Computed values

2H-CuInO2 (P63/mmc), Cu vacancy by r2SCAN with HSE06 band edges -> unpaired-electron count n_unp at a net charge of 0 1, unpaired-electron count n_unp at a net charge of -1 0.00
chalcopyrite GaAlN2, substitutional Mg on the Al site (Mg_Al) by r2SCAN with HSE06 band edges (remark: further charges may be stable) -> unpaired-electron count n_unp at a net charge of 0 1, unpaired-electron count n_unp at a net charge of -1 0.00